Simulation summary

| Formula | Symmetry | System | Theory | Remark | Surface energy [J/m2] |
|---|---|---|---|---|---|
| B1 SrTe | - | (1 1 0)-oriented surface, 4.8 Å thick film | DFT (PBE) | - | 0.5 |
| Rb₂LiFeF₆ | #164 | (11-20)-oriented surface, 6.1 Å thick film | DFT (PBEsol) | doubtful: it includes the strain energy of another functional's geometry | 0.3 |